Simulation summary

| compound | symmetry | system | theory | remark | result |
|---|---|---|---|---|---|
| LaRhAsO | #129 | Pb_As, 1 of 8 replaced | GGA-PBEsol | - | density of states within about 0.4 eV of the Fermi level 0.414 states/eV per atom |
| Sr6PtBi2 | #189 | Va_Sr^0 (11-fold site), 27-atom host supercell | r²SCAN | - | density of states within about 0.4 eV of the Fermi level 0.579 states/eV per atom |
| Sr3Pd4Sb4 | #47 | Sr_Sb^0 (3-fold site), 33-atom host supercell | GGA-PBEsol | - | density of states within about 0.4 eV of the Fermi level 0.356 states/eV per atom |
| SnPt2SSe5 | P3m1 | neutral Se vacancy (site 3 of 5), 36-atom cell | rVV10 | - | density of states within about 0.4 eV of the Fermi level 0.213 states/eV per atom |
| ZrCrNi4 | F-43m | Nb substituting for Zr, 1 in 4 | HSE | not the ground state | density of states within about 0.4 eV of the Fermi level 0.446 states/eV per atom; spin polarisation near the Fermi level -10.76 %; net spin moment of the cell 25.13 μB; largest spin moment on one atom 3.858 μB |
| B20 TcSi | - | - | r²SCAN | - | density of states within about 0.4 eV of the Fermi level 0.659 states/eV per atom |
| Sc4TeSe | #11 | - | GGA-PBEsol | - | density of states within about 0.4 eV of the Fermi level 1.004 states/eV per atom |
| Au3Ag7In2 | #156 | Va_In^0 (next to 3 Ag, 3 Au and 6 In), 48-atom host supercell | r²SCAN | - | density of states within about 0.4 eV of the Fermi level 0.284 states/eV per atom |
| L12 PtNi3 | - | Al_Ni, 1 of 24 replaced | GGA-PBEsol | - | density of states within about 0.4 eV of the Fermi level 1.473 states/eV per atom; spin polarisation near the Fermi level -46.91 %; net spin moment of the cell 16.68 μB; largest spin moment on one atom 0.684 μB |
| CaRhGe2 | #12 | Va_Rh^0, 32-atom host supercell | WC | - | density of states within about 0.4 eV of the Fermi level 0.476 states/eV per atom |
| Co6Ni7Cu | #156 | Zn_Co (site 1 of 6), 16.7% Zn substitution | r²SCAN+rVV10 | - | density of states within about 0.4 eV of the Fermi level 0.846 states/eV per atom; spin polarisation near the Fermi level -62.88 %; net spin moment of the cell 13.5 μB; largest spin moment on one atom 1.988 μB |
| In3Al2As5 | #12 | - | r²SCAN+rVV10 | - | density of states within about 0.4 eV of the Fermi level 0.427 states/eV per atom |